First-principles data

crystal & space group & theory & mean distance d_avg of the 4 nearest atoms from the Hg site [Å] \\
\hline
ordered Hg0.25Zn0.75Se0.5Te0.5 & Pm & HSE06 & 2.709 \\
ordered Hg0.6Zn0.4S0.2Te0.8 & Cm & r²SCAN & 2.774 \\
ordered Hg0.25Zn0.75Te0.25Se0.75 & Pm & HSE06 & 2.689 \\
Hg3SSeTe & Cm & r²SCAN & 2.700 \\
ordered HgS0.8Se0.2 & Cm & r²SCAN & 2.589 \\
HgAg2SiSTe3 & Cm & r²SCAN & 2.959 \\
Hg2SnTl2Te4 & C2/m & r²SCAN & 2.912 \\
Hg4SeTe3 & Pm & r²SCAN & 2.808 \\